Computed values

## ordered MgSnP1.5As0.5 (C2, monoclinic), biaxially strained by +2.25% in the (001) plane
SOGGA results
theoretical smallest direct gap: 0.920 eV

## Sc5GaN6 (Pmmm, orthorhombic), lattice parameters set to Sc5InN6 values
BLYP results
theoretical smallest direct gap: 0.483 eV

## Ag2GeTe2Se (Cmc2_1, orthorhombic), lattice parameters set to Ag2GeTe2S values
HSEsol results
theoretical smallest direct gap: 0.931 eV

## Zn4SSeTe2 (Amm2)
HSE06 results
theoretical smallest direct gap: 1.844 eV
hole mass (harmonic mean over directions): 0.279 m_e